Simulation summary

Crystal, Symmetry, System, Functional, Energy relative to the unstrained cell [meV/atom], "Mean in-plane stress, positive in tension [GPa]"
Cu2B2S3Se, "C2, monoclinic", "(001) biaxial strain, ε = +2%", DFT (PBEsol), 7.343, 4.012